rhombohedral KTlGa2Cl8 (R-3) was studied in r²SCAN+rVV10, where its calculated minimum direct energy gap equals 5.35 eV and its calculated band gap with SOC equals 5.13 eV.
orthorhombic NbW2MoB4 (Amm2) was studied in r2SCAN meta-GGA, where its lightness in the CIE L*a*b* color space equals 78, its CIE 1976 a* coordinate equals 2, its b* coordinate in CIELAB colour space equals 1 and its CIELAB chroma C* equals 2.
rhombohedral Y3Ag3TeS8 (R-3m) was studied in r2SCAN meta-GGA, where its electron mass m* in the basal (ab) plane equals 0.38 m₀ and its me* along c equals 0.80 m₀.
Within r2SCAN meta-GGA, Hf2RhZn (P4/mmm) is found to have an Im ε_inter at ħω = 3 eV of 11 and an Im ε_inter at ħω = 5 eV of 11.
Within r2SCAN meta-GGA, tetragonal PrMnGe (P4/nmm) is found to have an electric field gradient Vzz at Mn of 0.10 ×10²¹ V/m², a Mn quadrupolar asymmetry parameter ηQ of 0.00, a Mn quadrupolar coupling constant CQ (absolute value) of 0.759 MHz, a highest nuclear quadrupole resonance frequency of manganese of 0.228 MHz, an electric field gradient Vzz at Ge of 1.95 ×10²¹ V/m² and a Ge quadrupolar asymmetry parameter ηQ of 0.00.
tetragonal CrRh4IrGa2 (P4/mmm) was studied in r2SCAN meta-GGA, where its electron occupation of the 3d subshell per chromium atom equals 4.9, its occupied Cr 3d band centre relative to EF equals -2.21 eV, its electron occupation of the 4d subshell per rhodium atom equals 8.3, its occupied Rh 4d band centre relative to EF equals -2.85 eV, its electron occupation of the 5d subshell per iridium atom equals 7.8 and its occupied Ir 5d band centre relative to EF equals -3.09 eV.
monoclinic CsNa2Be6(BO3)5 (C2) was studied in GW (G0W0 from r²SCAN), where its calculated bandgap equals 7.87 eV.
Within r2SCAN meta-GGA, CaFeNb2N4 (Cmcm) is found to have a calcium 3d density of states at the Fermi energy per eV per calcium atom of 0.030, an iron 3d density of states at the Fermi energy per eV per iron atom of 0.50, a niobium 4d density of states at the Fermi energy per eV per niobium atom of 0.29 and a nitrogen 2p density of states at the Fermi energy per eV per nitrogen atom of 0.083.